First-principles data

When Ag(001) on NbB(111) is calculated with r2SCAN+rVV10, the work of interfacial separation per unit area is 2.60 J/m², the W_ad (capped at 2γ_metal) is 2.59 J/m², the θ_c is 0 degrees and the separation between the metal and substrate slabs is 2.02 Å.
We ran r2SCAN+rVV10 on Fe(110) on NaCl(001) (rock salt structure) (remark: this method failed a lab check: a work of adhesion's change between two substrates) and found that its work of interfacial separation per unit area is 0.47 J/m², its W_ad (capped at 2γ_metal) is 0.47 J/m² and its θ_c is 146 degrees.
When Cu₂SnTe₃(010) on YAlO₃(001) is calculated with r2SCAN+rVV10 (remark: this method failed a lab check: work of separation), the interface separation energy is 0.43 J/m².
We ran r2SCAN+rVV10 on Hf₂Ge(101) on RbTmO₂(101̄1) (remark: this method failed a lab check: work of separation) and found that its interface separation energy is 1.37 J/m².
When MgAl₂C₂(101̄1) on AlP(110) is calculated with r2SCAN+rVV10, the interface separation energy is 0.87 J/m², the shortest interatomic distance across the interface is 2.07 Å and the potential step due to the interface dipole is -1.48 eV.
When P63/mmc Cr2AlC(10-10) on Fm-3m LaSe(100) is calculated with r2SCAN+rVV10, the interface separation energy is 1.36 J/m², the shortest interatomic distance across the interface is 2.57 Å and the ΔΦ (Cr₂AlC relative to LaSe) is 2.19 eV.
When P-421m BaSe3(001) on Ia-3 In2O3(100) is calculated with r2SCAN+rVV10, the interface separation energy is 1.08 J/m², the shortest interatomic distance across the interface is 2.35 Å and the potential step due to the interface dipole is -0.39 eV.
When P21/m HfSe3(001) on R-3c Al2O3(01-12) is calculated with r2SCAN+rVV10, the interface separation energy is 0.43 J/m², the shortest interatomic distance across the interface is 3.03 Å and the potential step due to the interface dipole is -0.41 eV.
When Ga(100) on Xe(111) is calculated with r2SCAN+rVV10 (remark: this method failed a lab check: work of separation), the interface separation energy is 0.20 J/m².
When body-centered cubic W(110) on cubic CdSe(110) is calculated with r2SCAN+rVV10 (remark: this method failed a lab check: work of separation), the interface separation energy is 1.85 J/m².
When MgMoO₄(010) on KNdTe₂(101̄4) is calculated with r2SCAN+rVV10, the interface separation energy is 0.29 J/m², the shortest interatomic distance across the interface is 2.57 Å and the potential step due to the interface dipole is -0.08 eV.
We ran r2SCAN+rVV10 on In(101) on N-terminated tungsten carbide-structured TaN(0001) and found that its work of interfacial separation per unit area is 2.12 J/m², its W_ad (capped at 2γ_metal) is 1.03 J/m², its θ_c is 0 degrees and its separation between the metal and substrate slabs is 1.66 Å.
When orthorhombic perovskite BaTiO₃(010) on TiCoSb(110) is calculated with r2SCAN+rVV10, the interface separation energy is 2.09 J/m², the shortest interatomic distance across the interface is 1.86 Å and the potential step due to the interface dipole is -1.11 eV.
When CuZn(110) on HfN(001) (rock salt structure) is calculated with r2SCAN+rVV10, the work of interfacial separation per unit area is 2.49 J/m², the W_ad (capped at 2γ_metal) is 2.49 J/m², the θ_c is 57 degrees and the separation between the metal and substrate slabs is 2.53 Å.
We ran r2SCAN+rVV10 on Bi₂O₂Se(112) on Ba₂HfS₄(110) and found that its interface separation energy is 0.44 J/m², its shortest interatomic distance across the interface is 2.79 Å and its potential step due to the interface dipole is -0.88 eV.
When TiAl(101) on KCl(001) is calculated with r2SCAN+rVV10 (remark: this method failed a lab check: a work of adhesion's change between two substrates), the work of interfacial separation per unit area is 0.31 J/m², the W_ad (capped at 2γ_metal) is 0.31 J/m² and the θ_c is 148 degrees.
We ran r2SCAN+rVV10 on MgB₄(101) on Ba₅Sb₄(001) and found that its interface separation energy is 1.26 J/m², its shortest interatomic distance across the interface is 2.38 Å and its potential step due to the interface dipole is 0.91 eV.
When YPd₃(111) on SrCaSn(001) is calculated with r2SCAN+rVV10 (remark: this method failed a lab check: work of separation), the interface separation energy is 1.82 J/m².
When TaC(100) on Li(100) is calculated with r2SCAN+rVV10, the interface separation energy is 1.74 J/m², the shortest interatomic distance across the interface is 2.05 Å and the ΔΦ (TaC relative to Li) is 0.46 eV.
We ran r2SCAN+rVV10 on ZrTe(101̄0) on NiAs(101̄0) and found that its interface separation energy is 0.40 J/m², its shortest interatomic distance across the interface is 3.07 Å and its ΔΦ (ZrTe relative to NiAs) is -0.41 eV.
We ran r2SCAN+rVV10 on P63/mmc TaS2(0001) on C2/c SnNb2O6(100) (remark: this method failed a lab check: work of separation) and found that its interface separation energy is 0.26 J/m².
We ran r2SCAN+rVV10 on Ir₃Si₄(100) on Ag₃Sn(001) and found that its interface separation energy is 2.05 J/m², its shortest interatomic distance across the interface is 2.36 Å and its ΔΦ (Ir₃Si₄ relative to Ag₃Sn) is 0.30 eV.
We ran r2SCAN+rVV10 on Fe₃C(010) on MgTa₂O₆(101) (remark: this method failed a lab check: work of separation) and found that its interface separation energy is 1.53 J/m².
We ran r2SCAN+rVV10 on TiAl(101) on B-terminated Ta₂B(001) and found that its work of interfacial separation per unit area is 4.44 J/m², its W_ad (capped at 2γ_metal) is 4.09 J/m², its θ_c is 0 degrees and its separation between the metal and substrate slabs is 1.54 Å.